DFT results

A neutral B-on-Fe antisite (next to 4 B, 1 Co, 3 Fe and 7 Ni) in Fe4CoNi3B4 (Amm2) (36-atom cell, from the pure elements) was studied in DFT-r2SCAN, where its ΔEf equals 1.74 eV.
Neutral sulfur on the zinc site (site 2 of 6) in Zn2STe (Cm) (36-atom cell, chemical potentials of the pure elements) was studied in DFT-PBEsol (remark: doubtful: it relaxed to a cell whose proportions differ from the given one's by over 8%), where its ΔEf equals 2.60 eV.